| crystal | space group | case | functional | result |
|---|---|---|---|---|
| Ti2FeIr2CuIn2 | P-4m2 | 193Ir Mössbauer spectrum | r2SCAN | mean IS (vs. metallic Ir) 0.55 mm/s |
| As1 In1 Se1 Sn1 | P3m1 | - | r2SCAN+rVV10 | E_hull 67 meV per atom; cohesive energy of the solid 3.32 eV/atom; density 5.52 g cm⁻³; DFT+SOC formation energy -0.351 eV/atom |
| silver lead chloride (AgPb2Cl6) | P42/mnm | - | r2SCAN+rVV10 | formation enthalpy -1.08 eV/atom |
| zirconium titanium antimonide (Zr6TiSb2) | P-62m | - | r2SCAN | imaginary part of the interband dielectric function at 3 eV 15; imaginary part of the interband dielectric function at 5 eV 9.7 |
| Mn-Ru-Al compound MnRu4Al3 | Pmmm | - | r2SCAN | imaginary part of the interband dielectric function at 3 eV 15; imaginary part of the interband dielectric function at 5 eV 7.3 |
| Mg-Au-Bi compound Mg3Au2Bi | P4/mmm | - | r2SCAN | volume per atom 20.6 Å3/atom |
| silver bismuth telluride (Ag3BiTe4) | Pmn21 | - | r2SCAN+rVV10 | volume per atom 33.2 Å3/atom |
| Ti-Zn-Ga compound Ti9Zn2Ga | P4/mmm | - | r2SCAN | largest sphere-integrated spin magnetisation 0.61 Bohr magnetons; total energy of the lowest non-AM ordering minus that of the lowest AM ordering -7.8 meV per magnetic atom |
| ytterbium beryllium hydride (YbBeH4) | C2/c | - | HSE06 | calculated energy band gap 1.15 eV |
| V-Ru-Pt compound V3Ru3Pt2 | Pmmm | - | r2SCAN | calculated band gap including spin-orbit coupling 0.00 eV |
| Ge4 Si2 Sr3 | C2/m | - | r2SCAN | position of the reflectivity dip 580 nm; dip reflectance 38 % |
| MgGaVO4 | P4122 | - | HSE06 | calculated smallest valence-to-conduction band separation at the same k-point 3.09 eV |
| Na3TmBi2S6 | C2/m | - | r2SCAN | conduction-band effective mass along b 0.39 m_0; electron effective mass along a 0.39 m_0; conduction-band effective mass normal to the (001) plane 22 m_0 |
| cobalt iron fluoride (Co2FeF6) | P42/mnm | - | r2SCAN+U shifted to the HSE06 gap | E_onset (direct absorption, α = 1/μm) 4.74 eV; calculated optical absorption onset relative to Eg 1.20 eV; E_onset (direct absorption, α = 10/μm) 6.73 eV; direct absorption coefficient at 589 nm 0.00 per μm; η_max of an ideal 0.5 μm thick solar cell (direct transitions only) 0.0 % |
| cesium bismuth plutonium sulfide (Cs2Bi2PuS6) | C2/m | - | r2SCAN+rVV10 | formation enthalpy -1.18 eV/atom |
| francium potassium ytterbium chloride (Fr2KYbCl6) | Fm-3m | - | r2SCAN+rVV10 shifted to the HSE06 gap | zero-frequency electronic refractive index 1.59; high-frequency dielectric constant 2.54; index of refraction n for 589 nm light 1.61; νd 52; E_onset (direct absorption, α = 1/μm) 3.90 eV; calculated optical absorption onset relative to Eg 0.04 eV |